DFT results

crystal & space group & system & theory & remark & result \\
\hline
adsorbate-free Ru (0001) facet & - & C atom (bonded to 2 H, N and C; C-N 1.45 Å, C-C 1.53 Å) of intact adsorbed Zr(NEtMe)4, coverage 0.63 × 10¹⁴ cm⁻² & RPBE ΔSCF on r²SCAN+rVV10 geometries & not checked against measurements; the hole is probably overscreened in this small cell; a charge-transfer final state, so the main line may lie higher & core-level C 1s binding-energy shift (relative to C bonded to 2 H, N and C in gaseous Zr(NEtMe)4, after adding the adsorbate-free surface's work function) 0.22 eV \\
OH-terminated anatase TiO2(001) (4.7 terminal OH nm⁻²) & - & C atom (in C4H12NSi; bonded to 2 H, N and C; one of 2 alike) of the adsorbed product of the step O-H* + SiH2(NEt2)2 → O-SiH2(NEt2)* + HNEt2, coverage 0.78 × 10¹⁴ cm⁻² & HSE06 ΔSCF on r²SCAN+rVV10 geometries & not checked against measurements; the real surface's full reconstruction is left out; the product may have lower forms & core-level C 1s binding-energy shift (relative to C bonded to 2 H, N and C in gaseous SiH2(NEt2)2) -0.53 eV \\
bare (10-10) face of GaN & - & C atom (bonded to 3 C) of intact adsorbed Pt(MeCp)Me3, coverage 1.01 × 10¹⁴ cm⁻² & r²SCAN ΔSCF on r²SCAN+rVV10 geometries & not checked against measurements; partly dissociated, with a bond stretched by over 18%; at best metastable, as a reacted form is lower & core-level C 1s binding-energy shift (relative to C bonded to 3 C and Pt in gaseous Pt(MeCp)Me3) -1.10 eV; initial-state part of the C 1s shift (relative to C bonded to 3 C and Pt in gaseous Pt(MeCp)Me3) 0.32 eV; final-state (screening) part of the C 1s shift (relative to C bonded to 3 C and Pt in gaseous Pt(MeCp)Me3) -1.42 eV \\
clean Si(111)(2×2), adatom–rest-atom model & - & C atom (bonded to 3 H and C) of intact adsorbed EtSH, coverage 0.65 × 10¹⁴ cm⁻² & r²SCAN ΔSCF on r²SCAN+rVV10 geometries & not checked against measurements; the real surface's full reconstruction is left out; at best metastable, as a reacted form is lower & core-level C 1s binding-energy shift (relative to C bonded to 3 H and C in gaseous EtSH) -0.38 eV; initial-state part of the C 1s shift (relative to C bonded to 3 H and C in gaseous EtSH) 1.22 eV; final-state (screening) part of the C 1s shift (relative to C bonded to 3 H and C in gaseous EtSH) -1.60 eV \\
low-cristobalite SiO2 (101) facet terminated by single silanols at 4.9/nm² & - & C atom (in C7H9MgO3; bonded to 2 H and 2 C) of the adsorbed product of the step O-Mg(EtCp)* + O3 → O-Mg(EtCpO3)* (earlier: Mg(EtCp)2 binds at O-H and loses EtCp as EtCpH), coverage 0.61 × 10¹⁴ cm⁻² & r²SCAN ΔSCF on r²SCAN+rVV10 geometries & not checked against measurements; the product may have lower forms & core-level C 1s binding-energy shift (relative to C bonded to 2 H and 2 C in gaseous Mg(EtCp)2) -0.78 eV; initial-state part of the C 1s shift (relative to C bonded to 2 H and 2 C in gaseous Mg(EtCp)2) -0.14 eV; final-state (screening) part of the C 1s shift (relative to C bonded to 2 H and 2 C in gaseous Mg(EtCp)2) -0.64 eV \\
bare (100) face of MgO & - & C atom (bonded to 3 H and C; one of 2 alike) of intact adsorbed acetylacetone (enol), coverage 0.71 × 10¹⁴ cm⁻² & PBEsol ΔSCF on r²SCAN+rVV10 geometries & not checked against measurements; at best metastable, as a reacted form is lower & core-level C 1s binding-energy shift (relative to C bonded to 3 H and C in gaseous Hacac, a mean over 2 such atoms) -0.64 eV \\
monoclinic ZrO2(-111) hydroxylated to 4.5 bridged OH groups/nm² & - & C atom (bonded to H and 2 N; C-N 1.33 to 1.34 Å) of intact adsorbed 1,2,4-triazole, coverage 0.75 × 10¹⁴ cm⁻² & PBEsol ΔSCF on r²SCAN+rVV10 geometries & not checked against measurements & core-level C 1s binding-energy shift (relative to C bonded to H and 2 N in gaseous triazole, 1.32 and 1.34 Å from its heavy neighbours) -1.06 eV \\
rutile SnO2(110) hydroxylated to 4.7 terminal OH and 4.7 bridging OH per nm² & - & C atom (in C4H10Ga; bonded to 2 H, C and Ga; one of 2 alike) of the adsorbed product of the step O-H* + GaEt3 → O-GaEt2* + C2H6, coverage 0.78 × 10¹⁴ cm⁻² & r²SCAN ΔSCF on r²SCAN+rVV10 geometries & not checked against measurements; the product may have lower forms & core-level C 1s binding-energy shift (relative to C bonded to 2 H, C and Ga in gaseous GaEt3) -0.84 eV; initial-state part of the C 1s shift (relative to C bonded to 2 H, C and Ga in gaseous GaEt3) 0.15 eV; final-state (screening) part of the C 1s shift (relative to C bonded to 2 H, C and Ga in gaseous GaEt3) -0.99 eV \\
OH-terminated m-HfO2(-111) (terminal OH: 2.3 nm⁻², bridging OH: 2.3 nm⁻²) & - & C atom (in C6H16HfN2; bonded to 3 H and N; C-N 1.45 Å) of the adsorbed product of the step O-H* + O-Hf(NEtMe)3* → (O)2Hf(NEtMe)2* + HNEtMe (earlier: Hf(NEtMe)4 binds at O-H and loses NEtMe as HNEtMe), coverage 0.76 × 10¹⁴ cm⁻² & r²SCAN ΔSCF on r²SCAN+rVV10 geometries & not checked against measurements; the product may have lower forms & core-level C 1s binding-energy shift (relative to C bonded to 3 H and N in gaseous Hf(NEtMe)4, a mean over 4 such atoms) -0.19 eV; initial-state part of the C 1s shift (relative to C bonded to 3 H and N in gaseous Hf(NEtMe)4, a mean over 4 such atoms) 0.42 eV; final-state (screening) part of the C 1s shift (relative to C bonded to 3 H and N in gaseous Hf(NEtMe)4, a mean over 4 such atoms) -0.61 eV \\
non-passivated (11-20) surface of 4H-SiC & - & C atom (bonded to H and 2 C; one of 2 alike) of intact adsorbed aniline, coverage 0.93 × 10¹⁴ cm⁻² & PBEsol ΔSCF on r²SCAN+rVV10 geometries & not checked against measurements & core-level C 1s binding-energy shift (relative to C bonded to H and 2 C in gaseous aniline, a mean over 2 such atoms) -0.25 eV \\
bare (100) face of TiN & - & C atom (bonded to H and 2 C; one of 3 alike) of intact adsorbed benzaldehyde, coverage 0.86 × 10¹⁴ cm⁻² & RPBE ΔSCF on r²SCAN+rVV10 geometries & not checked against measurements & core-level C 1s binding-energy shift (relative to C bonded to H and 2 C in gaseous benzaldehyde, a mean over 3 such atoms, after adding the adsorbate-free surface's work function) -3.40 eV \\
adsorbate-free Pd (111) facet & - & C atom (bonded to 2 H and 2 C; one of 2 alike) of intact adsorbed Ru(EtCp)2, coverage 0.95 × 10¹⁴ cm⁻² & PBEsol ΔSCF on r²SCAN+rVV10 geometries & not checked against measurements; partly dissociated, with a bond stretched by over 18% & core-level C 1s binding-energy shift (relative to C bonded to 2 H and 2 C in gaseous Ru(EtCp)2, after adding the adsorbate-free surface's work function) -0.57 eV \\
Ge(100)-(2×1) slab with one OH at the same end of every dimer in a row and one H at the opposite end & - & C atom (in C8H25HfN4; bonded to 3 H and N; C-N 1.48 Å; one of 4 alike) of reacted Hf(NMe2)4 (turned into C8H26HfN4O (with H2O from the slab, on Ge and O)), coverage 0.78 × 10¹⁴ cm⁻² & PBEsol ΔSCF on r²SCAN+rVV10 geometries & not checked against measurements; other products may be lower & core-level C 1s binding-energy shift (relative to C bonded to 3 H and N in gaseous Hf(NMe2)4, a mean over 8 such atoms) -1.07 eV \\
hydroxyl-covered α-Al2O3(1-102) bearing 4.1 bridging and 4.1 terminal OH per nm² & - & C atom (bonded to H and 2 C; one of 5 alike) of intact adsorbed aniline, coverage 0.82 × 10¹⁴ cm⁻² & r²SCAN ΔSCF on r²SCAN+rVV10 geometries & not checked against measurements & core-level C 1s binding-energy shift (relative to C bonded to H and 2 C in gaseous aniline, a mean over 5 such atoms) -0.22 eV; initial-state part of the C 1s shift (relative to C bonded to H and 2 C in gaseous aniline, a mean over 5 such atoms) 0.68 eV; final-state (screening) part of the C 1s shift (relative to C bonded to H and 2 C in gaseous aniline, a mean over 5 such atoms) -0.90 eV \\
amorphous InGaZnO4 with 6.9 OH per nm² & - & C atom (bonded to 3 H and C; one of 4 alike) of intact adsorbed Hf(NEtMe)4, coverage 0.43 per nm² & PBEsol ΔSCF on r²SCAN+rVV10 geometries & not checked against measurements; one small patch, and a learned potential made the glass; the surface is metastable, as it has a lower form; at best metastable, as a reacted form is lower & core-level C 1s binding-energy shift (relative to C bonded to 3 H and C in gaseous Hf(NEtMe)4) -0.32 eV \\
bare C54-TiSi2(001) & - & C atom (bonded to H, C and 2 Co, and to Ti of the surface) of intact adsorbed dicobalt hexacarbonyl tert-butylacetylene, coverage 0.64 per nm² & RPBE ΔSCF on r²SCAN+rVV10 geometries & not checked against measurements; the thin slab distorts; the surface is metastable, as it has a lower form; partly dissociated, with a bond stretched by over 18% & core-level C 1s binding-energy shift (relative to C bonded to H, C and 2 Co in gaseous CCTBA, after adding the adsorbate-free surface's work function) -2.86 eV \\
Mo(110)-(2×1) with 0.5 ML of O in threefold hollow sites & - & C atom (in C2H6N; bonded to 3 H and N; one of 2 alike) of the adsorbed product of the step Ti(NMe2)4 → Ti(NMe2)3* + NMe2*, coverage 0.89 × 10¹⁴ cm⁻² & r²SCAN ΔSCF on r²SCAN+rVV10 geometries & not checked against measurements; the product may have lower forms & core-level C 1s binding-energy shift (relative to C bonded to 3 H and N in gaseous Ti(NMe2)4, a mean over 8 such atoms, after adding the adsorbate-free surface's work function) -0.50 eV; initial-state part of the C 1s shift (relative to C bonded to 3 H and N in gaseous Ti(NMe2)4, a mean over 8 such atoms, after adding the adsorbate-free surface's work function) 1.64 eV; final-state (screening) part of the C 1s shift (relative to C bonded to 3 H and N in gaseous Ti(NMe2)4, a mean over 8 such atoms, after adding the adsorbate-free surface's work function) -2.14 eV \\
bare (10-10)-oriented β-Si3N4 surface & - & C atom (bonded to 3 H and C; C-C 1.53 Å) of intact adsorbed ZnEt2, coverage 0.76 × 10¹⁴ cm⁻² & r²SCAN ΔSCF on r²SCAN+rVV10 geometries & not checked against measurements; at best metastable, as a reacted form is lower & core-level C 1s binding-energy shift (relative to C bonded to 3 H and C in gaseous ZnEt2) -1.27 eV; initial-state part of the C 1s shift (relative to C bonded to 3 H and C in gaseous ZnEt2) -0.11 eV; final-state (screening) part of the C 1s shift (relative to C bonded to 3 H and C in gaseous ZnEt2) -1.16 eV \\
distorted, bare (100) slab of cubic TaN & - & C atom (bonded to N and 3 C; one of 2 alike) of intact adsorbed W(NtBu)2(NMe2)2, coverage 0.65 × 10¹⁴ cm⁻² & PBEsol ΔSCF on r²SCAN+rVV10 geometries & not checked against measurements; the thin slab distorts; the surface is metastable, as it has a lower form; the slab is probably too thin, so it may be 0.4 eV off; at best metastable, as a reacted form is lower; a bond of the surface opens; the hole is probably overscreened in this small cell; a charge-transfer final state, so the main line may lie higher & core-level C 1s binding-energy shift (relative to C bonded to N and 3 C in gaseous W(NtBu)2(NMe2)2, after adding the adsorbate-free surface's work function) -0.80 eV \\
diamond (carbon) & - & Be_C-Sn_C associate, charge 0, atom: C with 3 C at 1.52 to 1.56 Å, 1 Be at 1.66 Å and 1 Sn at 2.30 Å, 1.7 Å from the defect & PBEsol ΔSCF on r²SCAN geometries & such values missed their lab check; one k-point can split like atoms by about 0.3 eV & core-level C 1s binding-energy shift (relative to the perfect crystal) -1.15 eV \\
bare Cu(100) & - & C atom (in C5MoO5; bonded to O and Mo) of reacted Mo(CO)6 (split into C5MoO5 (on Cu) and CO (on Cu)), coverage 0.99 per nm² & r²SCAN ΔSCF on r²SCAN+rVV10 geometries & not checked against measurements; other products may be lower; a charge-transfer final state, so the main line may lie higher & core-level C 1s binding-energy shift (relative to C bonded to O and Mo in gaseous hexacarbonylmolybdenum, after adding the adsorbate-free surface's work function) -2.63 eV; final-state (screening) part of the C 1s shift (relative to C bonded to O and Mo in gaseous hexacarbonylmolybdenum, after adding the adsorbate-free surface's work function) -2.46 eV \\
(110) surface of GaAs with one OH group bound to each outermost gallium atom and one hydrogen atom to each outermost arsenic atom & - & C atom (in C2H5Zn; bonded to 2 H, C and Zn) of the adsorbed product of the step O-H* + ZnEt2 → O-ZnEt* + C2H6, coverage 0.74 × 10¹⁴ cm⁻² & HSE06 ΔSCF on r²SCAN+rVV10 geometries & not checked against measurements; the surface is metastable, as it has a lower form; the product may have lower forms & core-level C 1s binding-energy shift (relative to C bonded to 2 H, C and Zn in gaseous ZnEt2) -1.21 eV \\
pristine NiSi(010) in the Pnma setting with b as the smallest lattice parameter & - & C atom (bonded to 3 C and N; C-C 1.52 to 1.53 Å, C-N 1.53 Å) of intact adsorbed SiH2(NHtBu)2, coverage 0.44 × 10¹⁴ cm⁻² & RPBE ΔSCF on r²SCAN+rVV10 geometries & not checked against measurements; the thin slab distorts; the surface is metastable, as it has a lower form & core-level C 1s binding-energy shift (relative to C bonded to N and 3 C in gaseous SiH2(NHtBu)2, after adding the adsorbate-free surface's work function) -0.19 eV \\
gaseous trimethylindium (InMe3) & - & C atom (bonded to 3 H and In; one of 3 alike), molecule in isolation & all-electron r²SCAN ΔSCF on r²SCAN+rVV10 geometries & its lab check passed, but lacked some of these elements & core-level C 1s binding-energy shift (relative to C bonded to 4 H in gaseous CH4) -1.50 eV \\
BN & F-43m & C on B's site next to Si on B's site, charge 0, atom: C with 3 N at 1.49 to 1.53 Å and 1 Si at 1.87 Å, part of the defect & HSE06 ΔSCF on r²SCAN geometries & such values missed their lab check & core-level C 1s binding-energy shift (relative to C on N's site at charge -1) 5.95 eV \\
4H-SiC(1-100) with an overlayer of SiO2 & - & C atom (bonded to 1 C at 1.29 Å and 2 Si at 1.84 to 1.86 Å; bonded to the added C; 0.7 Å into the amorphous SiO2 from the interface) at interstitial C (charge +2; 1.6 Å into the amorphous SiO2 from the interface) in a stack & HSE06 ΔSCF & atoms' shifts narrowly missed their lab check; one small model of the interface; includes a wider rearrangement of the stack; atoms move off their sites & core-level C 1s binding-energy shift (relative to the same atom without the defect) 0.08 eV \\
fluorinated bixbyite-type Y2O3(111) with 3.1 F atoms/nm² in bridge sites & - & C atom (in C5H7O2; bonded to H and 2 C) of reacted acetylacetone (enol) (split into C5H7O2 (on Y) and H (on O)), coverage 0.52 × 10¹⁴ cm⁻² & PBEsol ΔSCF on r²SCAN+rVV10 geometries & not checked against measurements; other products may be lower & core-level C 1s binding-energy shift (relative to C bonded to H and 2 C in gaseous Hacac) -1.06 eV \\
AlN(0001), with three F for every four top Al atoms & - & C atom (in C2H5; bonded to 2 H and C, and to Al of the surface) of reacted ZnEt2 (split into C2H5Zn (on F) and C2H5 (on Al)), coverage 1.00 per nm² & PBEsol ΔSCF on r²SCAN+rVV10 geometries & not checked against measurements; the slab has an unscreened polarization field; other products may be lower & core-level C 1s binding-energy shift (relative to C bonded to 2 H, C and Zn in gaseous ZnEt2) -0.55 eV \\
bare (110) face of NiAl & - & C atom (bonded to 3 H and N; C-N 1.45 Å; one of 2 alike) of intact adsorbed Ti(NMe2)4, coverage 1.08 × 10¹⁴ cm⁻² & r²SCAN ΔSCF on r²SCAN+rVV10 geometries & not checked against measurements; the hole is probably overscreened in this small cell; a charge-transfer final state, so the main line may lie higher & core-level C 1s binding-energy shift (relative to C bonded to 3 H and N in gaseous Ti(NMe2)4, a mean over 8 such atoms, after adding the adsorbate-free surface's work function) 0.44 eV; final-state (screening) part of the C 1s shift (relative to C bonded to 3 H and N in gaseous Ti(NMe2)4, a mean over 8 such atoms, after adding the adsorbate-free surface's work function) -1.44 eV \\
hydroxylated wurtzite ZnO(0001), with 5.6 bridging OH per nm² & - & C atom (in C3H9Sn; bonded to 3 H and Sn; one of 3 alike) of the adsorbed product of the step O-H* + SnMe4 → O-SnMe3* + CH4, coverage 0.92 per nm² & r²SCAN ΔSCF on r²SCAN+rVV10 geometries & not checked against measurements; the slab has an unscreened polarization field; the product may have lower forms & core-level C 1s binding-energy shift (relative to C bonded to 3 H and Sn in gaseous SnMe4) -1.29 eV; initial-state part of the C 1s shift (relative to C bonded to 3 H and Sn in gaseous SnMe4) -0.19 eV; final-state (screening) part of the C 1s shift (relative to C bonded to 3 H and Sn in gaseous SnMe4) -1.10 eV \\